| compound | space group | case | theory | remark | surface energy [J/m²] |
|---|---|---|---|---|---|
| monoclinic BaBiO3 | #12 | (11-1) slab | DFT-r2SCAN | perhaps lowered by a distortion | 0.52 |